Simulation summary

Crystal & System & Theory & Remark & Result \\
\hline
Si(100)-(2×1), with one F on each dimer atom & etch step F2(g) → F (on a further Si) + F (on the site's neighbour Si and the site's own Sn), with the surface's Si-Sn (the named bond) parted (the first reaction of F2 near the Sn-Si back bond of (*Si)2SnF2; once the site has reacted with 1 F2; Sn in place of the reacting Si atom), 1.18 nm² cell & RPBE//r2SCAN+rVV10 & not checked against measurements & adsorption energy before reaction (negative if bound) 0.21 eV; reaction energy (from the separated reactants to the product) -5.04 eV \\
α-cristobalite SiO2(101) with 4.9 Si-CH3 per nm² & etch step (*O)3Si(CH3) + H2O(g) → (*O)3Si(OH) + CH4(g) (H2O replacing CH3), in-plane cell area of 1.63 nm² & RPBE//r2SCAN+rVV10 & not checked against measurements & adsorption energy before reaction (negative if bound) 0.11 eV; reaction energy (from the separated reactants to the separated products) -1.14 eV; reaction energy (from the separated reactants to the adsorbed products, before desorption) -1.09 eV; desorption energy of the gaseous product -0.05 eV \\